First-principles data

compound	symmetry	case	method	result
Mn2AuN	R-3m	-	WC	density of states within about 0.2 eV of the Fermi level 0.537 states/eV per atom; mean Fermi velocity 3.080 10⁵ m/s; spin polarisation near the Fermi level -45.52 %; largest spin moment on one atom 2.310 μB
Ir1 Pd8 (001)	I4/mmm, no. 139	3.9-Å-thick slab	vdW-DF2	density of states within about 0.2 eV of the Fermi level 1.694 states/eV per atom
Ge1 V7 (100)	I4/mmm, no. 139	4.2-Å-thick slab	vdW-DF2	density of states within about 0.2 eV of the Fermi level 1.143 states/eV per atom
In1 Ru1 Zr1	Cmcm, no. 63	-	DFT-PBEsol	density of states within about 0.2 eV of the Fermi level 0.708 states/eV per atom; shear modulus (Hill average) 57.96 GPa; Young's modulus (Hill average) 150.4 GPa; Poisson's ratio (Hill average) 0.298; longitudinal speed of sound in a polycrystal 4.689 km/s; transverse speed of sound in a polycrystal 2.517 km/s
Ag3 In1 (100)	Pmmn, no. 59	9.4-Å-thick slab	r2SCAN+rVV10	density of states within about 0.2 eV of the Fermi level 0.356 states/eV per atom
C1 N1 Sn2 Zr4 (112̄0)	P3̄m1, no. 164	6.6-Å-thick slab	DFT-r2SCAN	density of states within about 0.2 eV of the Fermi level 0.598 states/eV per atom
Ca2MgRh3	P63/mmc	(10-10) surface, 9.5 Å film	DFT-PBEsol	density of states within about 0.2 eV of the Fermi level 0.830 states/eV per atom
Ba1 In1 Pd1 (101̄0)	P6̄2m, no. 189	20.1-Å-thick slab	optB88-vdW	density of states within about 0.2 eV of the Fermi level 0.536 states/eV per atom
MgHfZrAg	-	(110) film, about 9 Å thick, with Zn for the outermost Ag	DFT (LDA)	density of states within about 0.2 eV of the Fermi level 0.844 states/eV per atom
Pt2 Sr1 Zn4 (100)	P4₂/mnm, no. 136	11.5-Å-thick slab	optB88-vdW	density of states within about 0.2 eV of the Fermi level 0.323 states/eV per atom
Cu1 S1 Sc2 (110)	Cmcm, no. 63	10.5-Å-thick slab	DFT-PBEsol	density of states within about 0.2 eV of the Fermi level 0.769 states/eV per atom
Ag5 Cu2 (101)	I4/mmm, no. 139	11.3-Å-thick slab	DFT-PBEsol	density of states within about 0.2 eV of the Fermi level 0.288 states/eV per atom
Al1 Au1 Sc1 Zn1 (110)	F4̄3m, no. 216	6.8-Å-thick slab	r2SCAN+D3(BJ)-ATM+SOC	density of states within about 0.2 eV of the Fermi level 0.528 states/eV per atom
tantalum triselenide	P2₁/m, no. 11	nanosheet, thickness of 2 layers	rev-vdW-DF2	density of states within about 0.2 eV of the Fermi level 0.134 states/eV per atom
Ir1 Mg1 O6 Sr1 (112̄0)	P312, no. 149	7.8-Å-thick slab	DFT-PBEsol	density of states within about 0.2 eV of the Fermi level 0.319 states/eV per atom
Mo1 Nb2 Ta1 W2	-	(100) slab, ~10 Å thick, indexed on the ordered crystal's axes	BLYP	density of states within about 0.2 eV of the Fermi level 1.250 states/eV per atom